Computed values

With PBE+D3(BJ), we obtain for orthorhombic ordered W0.5Mo0.5Se2 (space group Pmma) a mean atomic volume of 19.8 Å³/atom.